r2SCAN+SOC gives n-type carriers in MoP2O8 (space group P21212, No. 18) (remark: The electrons are so heavy that they may hop rather than move in bands, which the calculation assumes) a thermoelectric power (TEP) at 300 K with doping of 1e+18 per cubic centimetre of -749 uV/K, a thermoelectric power (TEP) at 300 K with doping of 1e+19 per cubic centimetre of -551 uV/K, a thermoelectric power (TEP) at 300 K with doping of 1e+20 per cubic centimetre of -354 uV/K and a thermoelectric power (TEP) at 300 K with doping of 1e+21 per cubic centimetre of -163 uV/K.